DFT results

[PW91] TaMo4(010) slab in #69, 6.8-Å-thick slab: work function φ = 4.4 eV
[PBEsol] Fe2CoO3 in I4/mmm, (001) surface, 12.6 Å film: work function φ = 4.0 eV
[r²SCAN] RuNiGeSi(100) slab in #4, 4.7-Å-thick slab: work function φ = 4.4 eV
[RPBE] Ru3Ga(0001) slab in #194, 6.5-Å-thick slab: work function φ = 4.6 eV
[rVV10] W2MoSi6 in Fmmm, (001) surface, 20.4 Å film: work function φ = 4.5 eV
[PBEsol] HfPdSi, (001)-oriented film, around 11 angstroms thick, outermost silicon swapped out for tantalum: work function φ = 3.9 eV
[PBE+rVV10L] TiIn in P4/mmm, (110) surface, 10.5 Å film: work function φ = 4.2 eV
[PBEsol] Mo2Co2Ni(110) slab in #139, 7.4-Å-thick slab: work function φ = 4.5 eV